* rhodium deposition on rhodium (111) via thermal ALD half-cycles of Rh(acac)(1,5-cod) and H$_{2}$O, doses: 10 Pa for 2 s then 100 Pa for 10 s, with 5 s purges, acac: acetylacetonate, cod: 1,5-cyclooctadiene: a mean-field microkinetic model on optB88-vdW//rev-vdW-DF2 (worse than guessing on published processes) (remark: this model missed its lab check; the model has no sink for the precursor's carbon, so any that stays limits growth; self-limited growth; the cycles swing, perhaps falsely, and their mean is taken) net Rh growth per cycle (400 °C) 0.87 atoms/nm²